{"formula": "Ge dangling bond (backed by three O) with Sb in place of the Ge near the interface of GeO2 on Ge(001)", "case": "z = 3.6 Å into amorphous GeO2, with z = 0 at interface 2", "xc": "r2SCAN meta-GGA", "remark": "one site in one model; shallow levels aren't counted", "defect charge stable across the Ge bandgap [e]": 0.00}